Compound, Space group, System, Functional, Remark, Result
diffusion of the Sc vacancy along the coincidence interface of Al3Sc(111) with N-terminated TiN(111), -, "matched at 1:4 surface cells, rotated by 0°, TiN strained by -3.4% and -3.4%", DFT (r2SCAN), this method missed its lab check; an idealized interface, segregation energy from the same defect in bulk Al3Sc (negative if bound) -0.48 eV
amorphous In-Ga-Zn oxide (In:Ga:Zn = 10:1:1), -, "O atom (bonded to 4 In; 3.00 Å from the defect) at an O vacancy holding one H (charge +1; as H on metal; the missing O was bonded to 3 In; nearest metals In at 1.9 Å, In at 2.2 Å, In at 2.8 Å, In at 3.3 Å and In at 3.6 Å)", LAK on r²SCAN geometries, such values missed their lab check; a learned potential made the glass, quadrupole coupling C_Q of ¹⁷O 1.84 MHz
aluminum- and gadolinium-doped Pca2_1 HfO2 with the two dopants on 3.12% and 3.12% of the cation sites respectively and 1.56% of the O sites vacant for charge compensation, -, "stress-free, one quasi-random Hf30AlGdO63 cell, uniform polarization reversal with the polar and spacer layers swapping roles", r²SCAN+rVV10, -, mean travel of the anions relative to the cations 0.520 Å; effective charge of an anion over its travel -1.93 e
"HCl-covered Ge(100), 3.1 molecules/nm² adsorbed on the clean p(2×2) buckled-dimer reconstruction", -, "removal of one surface atom as GeCl(g), 1.28 nm² cell", rev-vdW-DF2//r²SCAN+rVV10, not checked against measurements; an upper bound, "removal energy (at the easiest site found, with any ligands taken from the surface) 4.34 eV"
alpha-Al2O3, "R-3c, No. 167", "interstitial H atom next to an interstitial H atom, charge 0", DFT (r2SCAN), such values missed their lab check, "initial-state O 1s binding-energy shift from the perfect crystal (mean over 4 atoms 2.1 Å from the defect's centre, the lower in value of 2 sorts there) -0.03 eV; initial-state O 1s binding-energy shift from the perfect crystal (mean over 2 atoms 2.1 Å from the defect's centre, the higher in value of 2 sorts there) 0.06 eV"
the reaction PtF6* + Si* → PtF5* + SiF* on Si-terminated PtSi(011) (axes b < a < c), -, -, rev-vdW-DF2, the surface itself rearranges; DFT didn't follow the whole path, Pt-F distance in the transition state (breaking bond) 2.18 Å; F-Si distance in the transition state (forming bond) 3.34 Å; magnitude of the transition state's imaginary frequency (rigid slab) 24 cm-1; net Bader charge on the adsorbate in the transition state -1.36 e; zero-point correction to the forward barrier 0.00 eV
reaction of adsorbed IrCl(CO)3 with adsorbed BH2 to form adsorbed Ir(CO)3 and BH2Cl on Ir(111), -, -, rev-vdW-DF2, this method puts whole depositions too far uphill, reaction energy (each species adsorbed separately) 0.03 eV
"I-transfer step from adsorbed SiI3 to the Mo(110) surface, SiI3* → SiI2* + I*", -, -, harmonic transition-state theory on r²SCAN+rVV10//rev-vdW-DF2, the same calculation in rev-vdW-DF2 missed its lab check on barriers; a reactant or product has no intact minimum; further bonds break past the saddle, log10 of the forward rate constant in s⁻¹ (200 °C) 12.0; log10 of the forward rate constant in s⁻¹ (300 °C) 12.1; log10 of the forward rate constant in s⁻¹ (400 °C) 12.1
monoclinic HfO2, P21/c, "Ba on Hf's site, net spin 1 μB at charge -1 and 0 μB at charge -2", DD-r²SCAN, one charge is never the lowest (negative U); such values missed their lab check, emission width at 0 K (electron capture at charge -1) 0.56 eV
free-standing (101) slab of nonpolar orthorhombic (Pbcn) ZrO2 with 7 cation layers, -, "indexed on a 5.0 × 5.6 × 5.2 Å cell, bare", r²SCAN+rVV10, not checked against measurements; the Pbcn crystal isn't quite a minimum, effective coordination number in cation layer 7 (counted from the face with the higher vacuum level) 5.2
fourth transition state in the aqueous cleavage of the Si-N bond of Si(NH2)3-NHSi(OH)3 (a cluster model of silicon nitride) by water (helped by H3PO4), -, "3 further explicit waters, etchant at 1 mol/L, associative path; at this point: Si-O forms", B3LYP-D4/C-PCM, -, Si-N distance (bond to the leaving group) 1.710 Å; magnitude of the imaginary frequency 87 cm-1; Si-O distance (forming bond) 3.030 Å; angle between the forming bond and the bond to the leaving group 169 degrees
surface reaction SiH2F2* → SiH2F* + F* on the Si-terminated MnP-type RhSi(011) surface (axes b < a < c), -, -, rev-vdW-DF2, this method missed its lab check; further bonds break past the saddle, activation barrier from the adsorbed reactant 0.35 eV; energy of the transition state relative to the gas-phase reactant -0.19 eV